First-principles data

bare Mo(110), reaction C3H8N* + H2 → NMe3 + H* at a full inhibitor layer of trimethylamine (bound by NMe3 → C3H8N* + ½ H2; 3.3 per nm²), 1.54 nm² cell
functional: optB88-vdW//r2SCAN+rVV10
remark: r2SCAN+rVV10 missed its lab check on layers' densities and losses; the saddle may be that of another motion
energy barrier with respect to the adsorbed state: 0.41 eV
ETS − E(separated reactants): 0.27 eV
largest barrier from a minimum on the path itself: 1.60 eV

clean (0001) surface of cobalt, reaction MoCl5 → MoCl5* (between the inhibitors) at a full inhibitor layer of butanal (bound by butanal → C4H7O* + ½ H2; 6.1 per nm²), less one molecule per cell,, supercell area of 1.47 nm²
functional: rev-vdW-DF2//r2SCAN+rVV10
remark: not checked against measurements; the adsorbed precursor is ionized, so this holds only at about one per cell; the inhibitors move aside, over an unknown barrier; the reference layer relaxed to a lower form; the top may be a constrained point on the way into the layer
energy barrier with respect to the adsorbed state: 0.58 eV

(0001) surface of ruthenium with all fcc hollow sites occupied by hydrogen atoms, reaction Ru(tmm)(CO)3 → Ru(CO)3* + tmm* (Ru(tmm)(CO)3 = tricarbonyl(trimethylenemethane)ruthenium), supercell area of 1.01 nm²
functional: rev-vdW-DF2//r2SCAN+rVV10
remark: r2SCAN+rVV10 missed its lab check on barriers; the saddle may be that of another motion
energy barrier with respect to the adsorbed state: 1.64 eV
ETS − E(separated reactants): 1.23 eV

bare C54-TiSi2(001), reaction Mo(PhEt)2 → C16H19Mo* + H* (by C-H scission; Mo(PhEt)2 = bis(ethylbenzene)molybdenum), 1.57 nm² cell
functional: rev-vdW-DF2//r2SCAN+rVV10
remark: r2SCAN+rVV10 missed its lab check on barriers; a higher saddle may lie on the way; crowded by its periodic images; the adsorbed molecule has a nearly broken bond; the slab has a lower form
energy barrier with respect to the adsorbed state: 0.35 eV

amorphous SiO2 with 4.1 Si-CH3 per nm², reaction Mo(PhEt)2 → Mo(PhEt)* + PhEt (Mo(PhEt)2 = bis(ethylbenzene)molybdenum), 1.45 nm² cell
functional: rev-vdW-DF2//r2SCAN+rVV10
remark: r2SCAN+rVV10 missed its lab check on barriers; a higher saddle may lie on the way; a lower path may exist; an unconfirmed saddle; may include the release of crowding strain; one patch of a glass that a learned potential made; the slab may have a lower form
energy barrier with respect to the adsorbed state: 1.67 eV
ETS − E(separated reactants): 1.03 eV

clean tetragonal W2N(001) with a β-Mo2N-type structure, reaction Hf(NMe2)4 → C8H23HfN4* + H* (by C-H scission, on the surface's metal atoms; Hf(NMe2)4 = tetrakis(dimethylamido)hafnium), supercell area of 1.46 nm²
functional: r2SCAN+rVV10
remark: this method missed its lab check on barriers; the slab has a lower form
energy barrier with respect to the adsorbed state: 0.51 eV
ETS − E(separated reactants): -4.36 eV

Si0.5Ge0.5(100) terminated with OH on the Si atom and H on the Ge atom of every dimer, on alternate sides of the row, reaction MoF6 → MoF6* (in which the surface's Si-Ge bond parts), supercell area of 1.22 nm²
functional: r2SCAN+rVV10
remark: this method missed its lab check on barriers; a spin crossing wasn't calculated; an electron probably moves on adsorption; its electronic state is in doubt; one random arrangement of the alloy; the path was followed in a higher electronic state
energy barrier with respect to the adsorbed state: 0.60 eV

clean (110) surface of tungsten, reaction C2H6Si* → CH3* + CH3Si* at a full inhibitor layer of dichlorodimethylsilane (bound by SiMe2Cl2 → SiC2H6* + 2 Cl*; 2.0 per nm²), supercell area of 1.48 nm²
functional: RPBE//r2SCAN+rVV10
remark: r2SCAN+rVV10 missed its lab check on layers' densities and losses; other bonds change too
activation energy Ea: 0.38 eV

wurtzite-type CoO(0001) surface with a bridging OH coverage of 5.7 nm⁻² (model of the native oxide of Co), reaction Mo(NtBu)2(NMe2)2 → Mo(NtBu)2(NMe2)* + NMe2* (Mo(NtBu)2(NMe2)2 = bis(tert-butylimido)bis(dimethylamido)molybdenum), supercell area of 1.40 nm²
functional: optB88-vdW//r2SCAN+rVV10
remark: r2SCAN+rVV10 missed its lab check on barriers; a lower path may exist; this method nearly closes the oxide's gap
energy barrier with respect to the adsorbed state: 0.83 eV
ETS − E(separated reactants): -0.99 eV

a-Si3N4 with an areal density of 4.3 per nm² for NH2 and 4.3 per nm² for NH, reaction Si(NCO)4 → SiC4N4O4* (in which the surface's Si-N bond parts), supercell area of 1.16 nm²
functional: rev-vdW-DF2//r2SCAN+rVV10
remark: r2SCAN+rVV10 missed its lab check on barriers; its edge-sharing tetrahedra may be unusually reactive; one patch of a glass that a learned potential made; the adsorbed and transition states count from slightly different forms of the surface; the reference surface relaxed to a lower form; the slab has a lower form; the surface rearranged as it relaxed
energy barrier with respect to the adsorbed state: 0.70 eV

amorphous Al2O3 with 7.2 OH per nm², carrying the product of O-H* + MoCp2H2 → O-MoH2(C5H5)* + CpH, reaction MoH2(C5H5)* + H2 → MoH3(C5H5)* + H* (with that H on an atom that held the fragment), 1.11 nm² cell
functional: optB88-vdW//r2SCAN+rVV10
remark: not checked against measurements; one patch of a glass that a learned potential made; the slab has a lower form
energy barrier with respect to the adsorbed state: 1.24 eV
ETS − E(separated reactants): 1.10 eV
reaction energy before product desorption, relative to the separated reactants: 0.59 eV

Si(110), with one H on each top Si atom, reaction Si-H* + Si3H8 → Si-SiH3* + SiH3(SiH3), 1.25 nm² cell
functional: ωB97M-V//r2SCAN+rVV10
remark: r2SCAN+rVV10 missed its lab check on barriers
energy barrier with respect to the adsorbed state: 2.79 eV
ETS − E(separated reactants): 2.35 eV

amine-functionalized monoclinic HfO2(001) bearing 3.8 bridging NH2 and 3.8 bridging OH groups per square nanometer, reaction MoOCl4 → MoOCl3* + Cl*, supercell area of 1.06 nm²
functional: optB88-vdW//r2SCAN+rVV10
remark: r2SCAN+rVV10 missed its lab check on barriers; the saddle may be that of another motion; the slab has a lower form
energy barrier with respect to the adsorbed state: 0.06 eV
ETS − E(separated reactants): -1.09 eV

bare TiN(100) surface, reaction [CHO2]* + Mo(CO)6 → [CHO2]Mo(CO)5* + CO at a full inhibitor layer of HCOOH (bound by HCOOH → CHO2* + ½ H2; 5.6 per nm²), supercell area of 1.78 nm²
functional: optB88-vdW//r2SCAN+rVV10
remark: not checked against measurements; from a constrained structure, not a true saddle; its electronic state is in doubt
energy barrier with respect to the adsorbed state: 1.79 eV

clean c-TaN(100), distorted, reaction HfCp2Cl2 → C10H9Cl2Hf* + H* (by C-H scission, with the H going to the surface's N; HfCp2Cl2 = dichlorobis(cyclopentadienyl)hafnium), supercell area of 1.54 nm²
functional: r2SCAN+rVV10
remark: this method missed its lab check on barriers; a structure isn't fully relaxed; its electronic state is in doubt; the ideal slab's distortion is peculiar to this cell
energy barrier with respect to the adsorbed state: 0.71 eV

bare Cu(111), reaction C8H18O3P* + H2O → OctPO3H2 + OH* at a full inhibitor layer of octylphosphonic acid (bound by OctPO3H2 → PC8H18O3* + ½ H2; 5.4 per nm²), 1.48 nm² cell
functional: rev-vdW-DF2//r2SCAN+rVV10
remark: r2SCAN+rVV10 missed its lab check on layers' densities and losses; a higher saddle may lie on the way; an unconfirmed saddle; includes a rearrangement of the surface; other bonds change too
energy barrier with respect to the adsorbed state: 0.62 eV

amorphous Si2N2O slab bearing NH2 (1.7 nm⁻²), OH (3.4 nm⁻²) and NH (3.4 nm⁻²), reaction Ru(PhEt)(Et-chd) → Ru(PhEt)* + Et-chd (Ru(PhEt)(Et-chd) = (1-ethyl-1,4-cyclohexadiene)(ethylbenzene)ruthenium), supercell area of 1.18 nm²
functional: HSE06-D3(BJ)//r2SCAN+rVV10
remark: r2SCAN+rVV10 missed its lab check on barriers; a lower path may exist; from a constrained structure, not a true saddle; its edge-sharing tetrahedra may be unusually reactive; one patch of a glass that a learned potential made; the slab has a lower form
energy barrier with respect to the adsorbed state: 2.52 eV
ETS − E(separated reactants): 1.44 eV

model ruthenium native oxide, disordered RuO2 on Ru(0001), OH density 3.8 per nm², reaction hexyne → C6H10* (in which the surface's O-H bond parts; hexyne = 3-hexyne), supercell area of 1.57 nm²
functional: rev-vdW-DF2//r2SCAN+rVV10
remark: r2SCAN+rVV10 missed its lab check on barriers; its electronic state is in doubt; one patch of a glass that a learned potential made; the saddle covers only part of the step
energy barrier with respect to the adsorbed state: 0.78 eV
ETS − E(separated reactants): -0.23 eV

amorphous WO3 with 4.1 OH per nm² (a model of tungsten's native oxide), carrying the product of O-H* + Ru(cymene)(chd) → O-Ru(chd)(cymene·H)*, reaction Ru(chd)(cymene·H)* + H2 → RuH(chd)* + cymene·H2 (with further changes of bonds), supercell area of 1.46 nm²
functional: rev-vdW-DF2//r2SCAN+rVV10
remark: not checked against measurements; a lower path may exist; one patch of a glass that a learned potential made
energy barrier with respect to the adsorbed state: 1.06 eV
ETS − E(separated reactants): 0.98 eV

bare TiC(100) surface, reaction C4H9S* → C4H9* + S* at a full inhibitor layer of butanethiol (bound by BuSH → C4H9S* + H*; 2.5 per nm²), supercell area of 1.21 nm²
functional: r2SCAN+rVV10
remark: this method missed its lab check on layers' densities and losses
activation energy Ea: 0.72 eV

amorphous MoO3 with 4.1 OH per nm² (a model of molybdenum's native oxide), reaction O-H* + MoO2Cl2 → O-MoO2Cl* + HCl at a full inhibitor layer of pyridine (bound by pyridine → C5H4N* + H*; 2.0 per nm²), 1.46 nm² cell
functional: rev-vdW-DF2//r2SCAN+rVV10
remark: not checked against measurements; a structure isn't fully relaxed; from a constrained structure, not a true saddle; its electronic state is in doubt; one patch of a glass that a learned potential made
energy barrier with respect to the adsorbed state: 0.71 eV

amorphous Ta2O5 with 4.7 OH per nm², carrying the product of O-H* + RuCpEt(CO)2 → O-Ru(C5H5)(CO)2* + C2H6, reaction Ru(C5H5)(CO)2* + H2 → RuH(C5H5)(CO)2* + H* (with that H on an atom that held the fragment, and then RuC7H6O2 leaves to the gas), 1.27 nm² cell
functional: optB88-vdW//r2SCAN+rVV10
remark: not checked against measurements; one patch of a glass that a learned potential made; the slab has a lower form
energy barrier with respect to the adsorbed state: 1.27 eV
ETS − E(separated reactants): 1.17 eV
reaction energy before product desorption, relative to the separated reactants: -0.38 eV
E(separated products) − E(separated reactants): 0.76 eV
gaseous product desorption energy: 1.14 eV

(0001) facet of wurtzite-type ZnO bearing 5.6 bridging hydroxyl (OH) groups per square nanometer, reaction O-H* + MoCl5 → O-MoCl4* + HCl, supercell area of 1.08 nm²
functional: rev-vdW-DF2//r2SCAN+rVV10
remark: r2SCAN+rVV10 missed its lab check on barriers; a higher saddle may lie on the way; includes a rearrangement of the surface; the polar slab has an unscreened field; the saddle may be that of another motion
energy barrier with respect to the adsorbed state: 1.58 eV

bare W-terminated (0001) surface of WC, reaction HfCp(NMe2)3 → C11H22HfN3* + H* (by C-H scission; HfCp(NMe2)3 = (cyclopentadienyl)tris(dimethylamido)hafnium), supercell area of 0.88 nm²
functional: r2SCAN+rVV10
remark: this method missed its lab check on barriers; crowded by its periodic images
energy barrier with respect to the adsorbed state: 0.56 eV
ETS − E(separated reactants): -2.94 eV